Within r2SCAN, orthorhombic O20 Sn7 Ti3 (space group Cmmm) is found to have a magnetic moment of 0.00 Bohr magnetons per atom.
trigonal Cd1 Mg5 S6 (space group P31m) was studied in r2SCAN, where its magnetic moment equals 0.00 Bohr magnetons per atom.
PtSnSe (space group P213) was studied in r2SCAN, where its magnetic moment equals 0.00 Bohr magnetons per atom.
orthorhombic Co1 Cu2 O3 (space group Pmmn) was studied in r2SCAN, where its magnetic moment equals 0.00 Bohr magnetons per atom.
Mg8Hg7PbSi16As32 (space group I-4) was studied in r2SCANh, where its magnetic moment equals 0.00 Bohr magnetons per atom.
Within r2SCAN+rVV10, tetragonal Ba2 Ir1 O4 (space group I4/mmm) (remark: the magnetic order is undecided) is found to have a magnetic moment of 0.00 Bohr magnetons per atom.
trigonal Li3 Pt2 Y1 (space group P$\bar{3}$m1) was studied in r2SCAN, where its magnetic moment equals 0.00 Bohr magnetons per atom.
Zr(SO4)2 (space group Pnma) was studied in r2SCAN, where its magnetic moment equals 0.00 Bohr magnetons per atom.
orthorhombic Al1 Ir1 O4 (space group Cmmm) was studied in r2SCAN, where its magnetic moment equals 0.00 Bohr magnetons per atom.
tetragonal Pd40 Sn8 Ta1 Y7 (space group I4/mmm) was studied in PBEsol, where its magnetic moment equals 0.00 Bohr magnetons per atom.
triclinic I8 Ni8 O48 Pb7 Si1 (space group P1) was studied in HSE06 (remark: the magnetic order is undecided), where its magnetic moment equals 0.03 Bohr magnetons per atom.
Within r2SCAN, Zr4MoNi (space group F-43m) is found to have a magnetic moment of 0.00 Bohr magnetons per atom.
Within r2SCAN, Cu3Au-type ZrIr$_{3}$ is found to have a magnetic moment of 0.00 Bohr magnetons per atom.
Within r2SCANh, TiSn24Ge7O40 (space group P1) is found to have a magnetic moment of 0.00 Bohr magnetons per atom.